DFT results

Cd4 Mg2 S3 Se2 Te1 (space group No. 8), strained +5.4% in shear between [100] and [010] by evGW@r²SCAN → computed smallest direct gap 2.387 eV
Mo3 Nb1 S7 Se1 (space group No. 156) by r²SCAN+D3(BJ) → density 5.101 g/cm³, mean distance to the nearest neighbour 2.429 Å, lattice constant a 3.226 Å, lattice constant c 24.71 Å, mean distance from the Nb site to its 6 nearest neighbours 2.448 Å